Computed values

1. SiO2(101) (α-cristobalite, 4.9 single silanols/nm²), reaction O-SiH(NMe2)2* + NH2 → O-Si(NMe2)2* + NH3 (hydrogen abstraction by a radical; following O-H* + SiH(NMe2)3 → O-SiH(NMe2)2* + HNMe2; the grafted Si is bonded to one O of the surface), 1.63 nm² cell: r2SCAN+rVV10 (remark: not checked against measurements) ΔE from infinitely separated reactants to infinitely separated products -0.68 eV, ΔE_rxn from separated reactants to products still adsorbed on the surface -1.26 eV, desorption energy of the gas-phase product 0.59 eV
2. hydroxylated ZrO2(-111) in the monoclinic phase, with 4.5 bridging OH/nm², reaction O-H* + Zr(NMe2)4 → O-Zr(NMe2)3* + HNMe2 (Zr(NMe2)4 = tetrakis(dimethylamido)zirconium) at a full inhibitor layer of bis(dimethylamino)dimethylsilane (bound by SiMe2(NMe2)2 + H* → SiC4H12N* + C2H7N; 2.3 per nm²), less one molecule per cell,, 1.33 nm² cell: optB88-vdW//r2SCAN+rVV10 (remark: not checked against measurements) energy of the transition state with respect to the separated reactants -1.55 eV, activation energy from the adsorbed state 0.51 eV, shift of the transition-state energy by the inhibitor, inhibited less uninhibited surface, each at its best site 0.79 eV, energy change of reaction from isolated reactants to adsorbed products -2.17 eV, overall energy change of reaction from isolated reactants to isolated products -2.46 eV
3. CuAu-I ordered In0.5Ga0.5As in P-4m2, carbon at the arsenic position next to carbon at the arsenic position (C_As–C_As), In and Ga in alternate (001) planes (the real alloy is mostly random), charge +2, atom: C with 1 C at 1.26 Å and 1 Ga at 2.09 Å, part of the defect: r2SCAN (remark: leaves out electrons in basins with no nucleus) ground-state q_Bader(C) -0.17 e
4. amorphous form of InGaZnO4, Zn atom (bonded to 5 O; 3.26 Å from the defect) at an O vacancy holding one H (charge +1; as H on metal; the missing O was bonded to 1 In, 1 Ga and 2 Zn; nearest metals Ga at 2.0 Å, Zn at 2.2 Å, Zn at 2.4 Å, In at 3.0 Å and Ga at 3.1 Å): r2SCAN (remark: not checked against measurements; a learned potential made the glass; without the cell's charged background, about 0.2 eV higher per unit of positive charge; with the core hole its sign may differ) ΔE_B(Zn 1s, initial state) with respect to the pristine-film Zn average -0.69 eV, ΔE_B(Zn 1s, initial state) with respect to the same site in the defect-free cell -0.24 eV